Calculated properties

When Y3LuCu4C4 (space group I-42m) is calculated with GGA-PBEsol, the volume is 15.2 Å³ per atom. When Se substituting for C (site 2 of 2) in AgC2N3 (space group Pnma) (1 in 16) is calculated with GGA-PBEsol, the substitution energy is 2.00 eV.